Computed values

one nickel atom on a suspended hexagonal BN single layer containing a double vacancy, transition state for permeation through the layer by r2SCAN+rVV10 => sheet deformation energy 0.81 eV
Co on N's site in free-standing monolayer h-BN by HSE06 (remark: the conduction band edge is a weakly bound state; such values missed their lab check) => (+/0) charge transition level below the CBM 4.28 eV, (0/-) charge transition level below the CBM 0.81 eV
amorphous HfF4, reaction Hf* + 4 F* + 3 Hacac(g) → Hf vacancy + HfF(acac)3(g) + 3 HF(g) at a top Hf atom (originally bonded to 6 F), 1.39 nm² supercell by HSE06-D3(BJ)//r2SCAN+rVV10 (remark: r2SCAN+rVV10 missed its lab check on which materials etch; one site of one small amorphous model) => energy of the overall reaction per atom removed 2.48 eV
product complex for the gas-phase ligand-exchange reaction RhF6 + Al(CH3)3 → Rh(CH3)F5 + Al(CH3)2F, total spin 3/2 by PW6B95-D3(BJ)//ωB97X-D3(BJ) (remark: not checked against measurements) => ΔH_298 with respect to the isolated reactants -664.0 kJ/mol
amorphous oxide with a metal composition of In:Ga:Zn = 3:1:1, Zn atom (bonded to 4 O; 2.64 Å from the defect) at an O vacancy (charge 0; the missing O was bonded to 1 In and 2 Ga; nearest metals Ga at 1.6 Å, In at 1.7 Å, Ga at 2.4 Å, Zn at 2.6 Å and In at 3.4 Å) by HSE06 on r2SCAN geometries (remark: such values missed their lab check; a learned potential made the glass) => ⁶⁷Zn quadrupolar coupling constant C_Q -15.5 MHz
aqueous [SbF6]⁻ ion, octahedral, spin multiplicity 1 by ωB97M-V/SMD//B3LYP-D4 with no outer waters => HOMO energy -13.484 eV, LUMO energy level (E_LUMO, potentially a diffuse state) -0.339 eV, solvation free energy (continuum model) -188.9 kJ/mol, magnitude of the dipole moment with the center of mass as origin 0.00 D
gaseous SnH2(OH2), name: aquadihydridotin by r2SCAN-D4//ωB97X-D3(BJ) (remark: not checked against measurements) => vertical IE 8.14 eV, adiabatic IP (cation fragments into a weakly bound complex) 7.17 eV, EA (vertical) 0.32 eV, adiabatic electron affinity for forming the anion as weakly bound fragments 1.23 eV, vertical photodetachment energy of the anion (loosely associated fragments) 1.74 eV
Al2O3 film on the GaN(0001) substrate, O atom (bonded to 3 Al at 1.72 to 2.00 Å; 1.9 Å from the defect's centre; 2.9 Å into the amorphous Al2O3 from the interface at the N face (000-1) of GaN) at interstitial H (charge +1; 3.5 Å into the amorphous Al2O3 from the interface at the N face (000-1) of GaN) in a stack by HSE06 (remark: one small model of the interface; the glass has partly ordered; includes a wider rearrangement of the stack) => oxygen partial atomic charge (IAO scheme, ground state) -0.90 e
amorphous InGaZnO4, Zn atom (with a share of the trapped electrons; neighbours O at 1.98, 2.01 and 2.04 Å; nearest metal Ga at 2.82 Å; 1.65 Å from the defect) at an O vacancy (charge 0; the missing O was bonded to 2 Ga and 1 Zn; nearest metals Ga at 1.6 Å, Zn at 1.6 Å, Ga at 1.7 Å, Zn at 3.1 Å and In at 3.3 Å) by HSE06 ΔSCF on r2SCAN geometries (remark: not checked against measurements; a learned potential made the glass) => Zn 2p core-level shift (CLS) from the mean Zn binding energy in the pristine film 0.15 eV
electron-impact cracking of TiF(OH) gas to TiF⁺ + OH + 2e⁻ by B2GP-PLYP-D3(BJ)//ωB97X-D3(BJ) (remark: not checked against measurements) => thermochemical threshold E_th(0 K) 12.20 eV
a free-standing (100) film of 10 cation layers cut from rutile (P42/mnm) TiO2, bare by one-shot HSE06 on r2SCAN+rVV10 orbitals and geometries (remark: not checked against measurements; these methods wrongly put other TiO2 phases below rutile) => formation energy from the bulk rutile polymorph (P42/mnm) 127.7 meV per cation
gas-phase dissociation pyrazine → C4H3N2 (SMILES [c]1cnccn1) + H by CCSD(T)//ωB97X-D3(BJ) (remark: not checked against measurements) => energy required to break the bond at T = 0 K 4.59 eV